formula & system & theory & remark & result \\
\hline
clean TiN(100) with adsorbed MoCl$_5$ & adsorbed without dissociation, 0.86/nm² & rev-vdW-DF2 & - & closest bonding distance of adsorbate Cl to surface Ti 2.41 Å \\
Cl$_2$/C54-TiSi$_2$(001), clean surface & coverage 0.64 per nm², reacted: split into 2 × Cl (on Ti), 1 Cl-Cl bond opened & RPBE & the thin slab distorts; the surface is metastable, as it has a lower form & closest bonding distance of adsorbate Cl to surface Ti 2.29 Å \\
HCl adsorbed on fluorinated anatase TiO2(001), with 4.7 terminal F per nm² & adsorbed without dissociation, 0.78/nm² & r2SCAN+rVV10 & the real surface's reconstruction is left out & closest bonding distance of adsorbate Cl to surface Ti 2.59 Å; shortest Cl-H···F hydrogen bond length, from adsorbate H to acceptor F 1.64 Å; largest change in Cl–H bond distance upon adsorption 0.057 Å \\